[r2SCAN] V2Ta2N3 (space group Fmmm): mean interatomic distance between tantalum and its 4 nearest neighbouring atoms = 2.111 Å
[HSE06] NbTaLu2O8 (space group C2): mean interatomic distance between tantalum and its 4 nearest neighbouring atoms = 1.900 Å, mean interatomic distance between niobium and its 4 nearest neighbouring atoms = 1.882 Å
[HSE06] TaBa2Li3N4 (space group C2/c): mean interatomic distance between tantalum and its 4 nearest neighbouring atoms = 1.948 Å